First-principles data

Calculations on an H atom (neighbours In at 1.70 Å (which has 3 O); nearest O at 2.77 and 2.80 Å) at interstitial H (charge -1; as H on metal; nearest metals In at 1.7 Å, Zn at 2.5 Å, Ga at 2.7 Å, Ga at 2.7 Å and Ga at 3.6 Å) in non-crystalline InGaZnO4 formed by cooling at 3 kelvin per picosecond with HSE06 on r²SCAN geometries (remark: such values missed their lab check, which had only other elements; a learned potential made the glass; usually not the lowest form at this charge; includes a lasting rearrangement of the glass) yield a nuclear quadrupole coupling constant C_Q of ²H of 0.069 MHz and an EFG asymmetry parameter η of 0.02. Calculations on an H atom (of a hydroxyl; nearest O at 0.968 and 2.36 Å; its O has Zn at 1.96 Å (which has 4 O), Zn at 2.28 Å (5 O), In at 2.53 Å (6 O)) at interstitial H (charge -1; as a hydroxyl; nearest metals Zn at 2.5 Å, In at 2.6 Å, Ga at 2.6 Å, Zn at 2.6 Å and Zn at 2.7 Å) in non-crystalline In–Ga–Zn oxide with [In]:[Ga]:[Zn] = 2:1:2 with r²SCAN (remark: such values missed their lab check, which had only other elements; a learned potential made the glass; it may ionize in a larger cell; metals trap two of the electrons, and in HSE06 such forms are almost never as stable as charge +1) yield a nuclear quadrupole coupling constant C_Q of ²H of 0.294 MHz and an EFG asymmetry parameter η of 0.03. Calculations on an H atom (of a hydroxyl; nearest O at 0.978 and 1.82 Å; its O has Zn at 2.01 Å (which has 4 O), Zn at 2.05 Å (5 O), In at 2.25 Å (4 O)) at interstitial H (charge -1; as a hydroxyl; nearest metals Zn at 2.3 Å, Ga at 2.5 Å, Zn at 2.6 Å, In at 2.8 Å and Zn at 2.9 Å) in amorphous In-Ga-Zn oxide (In:Ga:Zn = 4:2:3) with r²SCAN (remark: such values missed their lab check, which had only other elements; a learned potential made the glass; it may ionize in a larger cell; metals trap two of the electrons, and in HSE06 such forms are almost never as stable as charge +1; includes a lasting rearrangement of the glass) yield a nuclear quadrupole coupling constant C_Q of ²H of 0.254 MHz and an EFG asymmetry parameter η of 0.04. Calculations on an H atom (of a hydroxyl; nearest O at 0.982 and 1.88 Å; its O has In at 2.20 Å (which has 6 O), In at 2.29 Å (5 O)) at interstitial H (charge -1; as a hydroxyl; nearest metals In at 2.5 Å, In at 2.6 Å, In at 2.6 Å, In at 2.7 Å and Zn at 3.4 Å) in non-crystalline In–Ga–Zn oxide with [In]:[Ga]:[Zn] = 5:1:3 with HSE06 on r²SCAN geometries (remark: such values missed their lab check, which had only other elements; a learned potential made the glass; it may ionize in a larger cell; metals trap two of the electrons, and in HSE06 such forms are almost never as stable as charge +1; includes a lasting rearrangement of the glass) yield a nuclear quadrupole coupling constant C_Q of ²H of 0.244 MHz and an EFG asymmetry parameter η of 0.08. With LAK on r²SCAN geometries, we obtain for an H atom (of a hydroxyl; nearest O at 0.981 and 1.69 Å; its O has Zn at 1.91 Å (which has 5 O), In at 2.10 Å (5 O)) at interstitial H (charge -1; as a hydroxyl; nearest metals Zn at 2.4 Å, In at 2.7 Å, Ga at 2.7 Å, Zn at 2.7 Å and In at 2.8 Å) in non-crystalline In–Ga–Zn oxide with [In]:[Ga]:[Zn] = 1:3:2 (remark: such values missed their lab check, which had only other elements; a learned potential made the glass; metals trap two of the electrons, and in HSE06 such forms are almost never as stable as charge +1; includes a lasting rearrangement of the glass) a nuclear quadrupole coupling constant C_Q of ²H of 0.233 MHz and an EFG asymmetry parameter η of 0.07. Calculations on an H atom (of a hydroxyl; nearest O at 0.987 and 1.75 Å; its O has Zn at 2.01 Å (which has 4 O), Ga at 2.04 Å (5 O), Zn at 2.23 Å (5 O)) at interstitial H (charge +1; as a hydroxyl; nearest metals In at 2.5 Å, Zn at 2.5 Å, Zn at 2.5 Å, Ga at 2.7 Å and Ga at 3.0 Å) in non-crystalline In–Ga–Zn oxide with [In]:[Ga]:[Zn] = 3:1:2 with HSE06 on r²SCAN geometries (remark: such values missed their lab check, which had only other elements; a learned potential made the glass) yield a nuclear quadrupole coupling constant C_Q of ²H of 0.225 MHz and an EFG asymmetry parameter η of 0.09. With r²SCAN, we obtain for an H atom (neighbours Zn at 1.56 Å (which has 3 O); nearest O at 2.75 and 2.85 Å) at interstitial H (charge -1; as H on metal; nearest metals Zn at 1.6 Å, Zn at 2.7 Å, Zn at 2.8 Å, Zn at 3.0 Å and Zn at 3.2 Å) in a-GaZnO (Ga:Zn = 1:5) (remark: such values missed their lab check, which had only other elements; a learned potential made the glass; usually not the lowest form at this charge; includes a lasting rearrangement of the glass) a nuclear quadrupole coupling constant C_Q of ²H of 0.066 MHz and an EFG asymmetry parameter η of 0.03. With r²SCAN, we obtain for an H atom (of a hydroxyl; nearest O at 0.968 and 2.62 Å; its O has Zn at 2.06 Å (which has 3 O), In at 2.27 Å (6 O), In at 2.34 Å (6 O)) at interstitial H (charge -1; as a hydroxyl; nearest metals Zn at 2.3 Å, In at 2.6 Å, Ga at 2.7 Å, In at 2.8 Å and Ga at 2.8 Å) in non-crystalline In–Ga–Zn oxide with [In]:[Ga]:[Zn] = 1:1:4 (remark: such values missed their lab check, which had only other elements; a learned potential made the glass; it may ionize in a larger cell; metals trap two of the electrons, and in HSE06 such forms are almost never as stable as charge +1) a nuclear quadrupole coupling constant C_Q of ²H of 0.295 MHz and an EFG asymmetry parameter η of 0.02. Calculations on an H atom (neighbours Ga at 1.58 Å (which has 3 O), Zn at 1.65 Å (2 O); nearest O at 2.28 and 2.39 Å; H at 2.25 Å) at an O vacancy holding two H (charge 0; as two H on metals; the missing O was bonded to 1 In, 1 Ga and 1 Zn; nearest metals Zn at 1.5 Å, Ga at 2.0 Å, In at 2.2 Å, Ga at 2.8 Å and Zn at 3.7 Å) in non-crystalline In–Ga–Zn oxide with [In]:[Ga]:[Zn] = 2:1:1 with LAK on r²SCAN geometries (remark: such values missed their lab check, which had only other elements; a learned potential made the glass) yield a nuclear quadrupole coupling constant C_Q of ²H of 0.092 MHz and an EFG asymmetry parameter η of 0.26. Calculations on an H atom (neighbours In at 1.87 Å (which has 5 O), In at 2.00 Å (5 O); nearest O at 2.47 and 2.51 Å) at interstitial H (charge -1; as H on metal; nearest metals In at 1.9 Å, In at 2.0 Å, Ga at 2.8 Å, Ga at 3.0 Å and In at 3.5 Å) in non-crystalline In–Ga–Zn oxide with [In]:[Ga]:[Zn] = 3:2:1 with r²SCAN (remark: such values missed their lab check, which had only other elements; a learned potential made the glass; the structure isn't a minimum in HSE06; usually not the lowest form at this charge) yield a nuclear quadrupole coupling constant C_Q of ²H of 0.037 MHz and an EFG asymmetry parameter η of 0.75. Calculations on an H atom (neighbours Zn at 1.64 Å (which has 4 O), In at 1.85 Å (5 O), Zn at 2.09 Å (3 O); nearest O at 2.66 and 2.68 Å; H at 2.23 Å) at an O vacancy holding two H (charge 0; as two H on metals; the missing O was bonded to 1 In and 3 Zn; nearest metals Zn at 1.9 Å, Zn at 1.9 Å, In at 2.1 Å, Zn at 2.2 Å and In at 3.6 Å) in non-crystalline In–Ga–Zn oxide with [In]:[Ga]:[Zn] = 5:1:6 with LAK on r²SCAN geometries (remark: such values missed their lab check, which had only other elements; a learned potential made the glass) yield a nuclear quadrupole coupling constant C_Q of ²H of 0.074 MHz and an EFG asymmetry parameter η of 0.46. Calculations on an H atom (neighbours In at 1.89 Å (which has 5 O), In at 1.92 Å (5 O); nearest O at 2.62 and 2.69 Å) at interstitial H (charge -1; as H on metal; nearest metals In at 1.9 Å, In at 1.9 Å, Zn at 3.0 Å, Ga at 3.3 Å and In at 3.4 Å) in non-crystalline In–Ga–Zn oxide with [In]:[Ga]:[Zn] = 2:2:1 with HSE06 on r²SCAN geometries (remark: such values missed their lab check, which had only other elements; a learned potential made the glass; usually not the lowest form at this charge) yield a nuclear quadrupole coupling constant C_Q of ²H of 0.061 MHz and an EFG asymmetry parameter η of 0.20. With LAK on r²SCAN geometries, we obtain for an H atom (neighbours In at 1.79 Å (which has 5 O), Ga at 1.84 Å (4 O); nearest O at 2.37 and 2.44 Å) at interstitial H (charge -1; as H on metal; nearest metals In at 1.8 Å, Ga at 1.8 Å, In at 3.1 Å, Ga at 3.1 Å and In at 3.4 Å) in non-crystalline In–Ga–Zn oxide with [In]:[Ga]:[Zn] = 3:1:1 (remark: such values missed their lab check, which had only other elements; a learned potential made the glass; usually not the lowest form at this charge) a nuclear quadrupole coupling constant C_Q of ²H of 0.059 MHz and an EFG asymmetry parameter η of 0.43. Calculations on an H atom (neighbours Ga at 1.54 Å (which has 3 O); nearest O at 2.48 and 2.50 Å) at interstitial H (charge -1; as H on metal; nearest metals Ga at 1.5 Å, Ga at 2.7 Å, In at 2.8 Å, Ga at 3.0 Å and Ga at 3.0 Å) in amorphous In-Ga-Zn oxide (In:Ga:Zn = 1:2:1) with HSE06 on r²SCAN geometries (remark: such values missed their lab check, which had only other elements; a learned potential made the glass; usually not the lowest form at this charge; includes a lasting rearrangement of the glass) yield a nuclear quadrupole coupling constant C_Q of ²H of 0.081 MHz and an EFG asymmetry parameter η of 0.07. Calculations on an H atom (neighbours In at 1.95 Å (which has 4 O), In at 1.96 Å (5 O); nearest O at 2.40 and 2.50 Å) at interstitial H (charge -1; as H on metal; nearest metals In at 2.0 Å, In at 2.0 Å, Zn at 2.8 Å, In at 2.9 Å and In at 3.8 Å) in a-InZnO (In:Zn = 1:1) with HSE06 on r²SCAN geometries (remark: such values missed their lab check, which had only other elements; a learned potential made the glass; usually not the lowest form at this charge; the sign means little, as η is near 1) yield a nuclear quadrupole coupling constant C_Q of ²H of -0.030 MHz and an EFG asymmetry parameter η of 0.99. With r²SCAN, we obtain for an H atom (neighbours Ga at 1.56 Å (which has 3 O), Zn at 2.08 Å (4 O); nearest O at 2.40 and 2.63 Å) at interstitial H (charge -1; as H on metal; nearest metals Ga at 1.6 Å, Zn at 2.1 Å, In at 2.7 Å, Zn at 3.2 Å and Ga at 3.3 Å) in non-crystalline In–Ga–Zn oxide with [In]:[Ga]:[Zn] = 1:3:6 (remark: such values missed their lab check, which had only other elements; a learned potential made the glass; usually not the lowest form at this charge; includes a lasting rearrangement of the glass) a nuclear quadrupole coupling constant C_Q of ²H of 0.075 MHz and an EFG asymmetry parameter η of 0.12. With HSE06 on r²SCAN geometries, we obtain for an H atom (neighbours In at 1.85 Å (which has 4 O), Ga at 1.87 Å (5 O); nearest O at 2.51 and 2.56 Å) at an O vacancy holding one H (charge +1; as H on metal; the missing O was bonded to 2 In and 2 Ga; nearest metals Ga at 1.8 Å, Ga at 2.2 Å, In at 2.3 Å, In at 2.7 Å and Ga at 3.5 Å) in amorphous In-Ga oxide (In:Ga = 1:2) (remark: such values missed their lab check, which had only other elements; a learned potential made the glass; includes a lasting rearrangement of the glass) a nuclear quadrupole coupling constant C_Q of ²H of 0.057 MHz and an EFG asymmetry parameter η of 0.32. Calculations on an H atom (of a hydroxyl; nearest O at 0.969 and 2.71 Å; its O has Zn at 1.99 Å (which has 4 O), Zn at 2.04 Å (4 O), Zn at 2.06 Å (4 O)) at interstitial H (charge -1; as a hydroxyl; nearest metals Zn at 2.5 Å, Zn at 2.5 Å, In at 2.5 Å, Zn at 2.6 Å and Zn at 2.8 Å) in amorphous In-Zn oxide (In:Zn = 1:2) with HSE06 on r²SCAN geometries (remark: such values missed their lab check, which had only other elements; a learned potential made the glass; metals trap two of the electrons, and in HSE06 such forms are almost never as stable as charge +1) yield a nuclear quadrupole coupling constant C_Q of ²H of 0.293 MHz and an EFG asymmetry parameter η of 0.04. With r²SCAN, we obtain for an H atom (neighbours Ga at 1.60 Å (which has 3 O), In at 1.94 Å (4 O); nearest O at 2.58 and 2.74 Å) at an O vacancy holding one H (charge +1; as H on metal; the missing O was bonded to 2 In and 1 Ga; nearest metals Ga at 1.7 Å, In at 2.1 Å, In at 2.8 Å, Ga at 3.1 Å and Ga at 3.2 Å) in a-InGaO (In:Ga = 1:1) (remark: such values missed their lab check, which had only other elements; a learned potential made the glass) a nuclear quadrupole coupling constant C_Q of ²H of 0.082 MHz and an EFG asymmetry parameter η of 0.22.